DFT results

SnBi2Te4, sheet by r2SCAN meta-GGA -> conduction band minimum below the vacuum level 4.29 eV
GeS, nanosheet by WC -> conduction band minimum below the vacuum level 3.44 eV
GaSbSe2Te, nanosheet by rSCAN (remark: doubtful) -> conduction band minimum below the vacuum level 5.29 eV
SeTeW, nanosheet by r2SCAN meta-GGA (remark: doubtful) -> conduction band minimum below the vacuum level 3.10 eV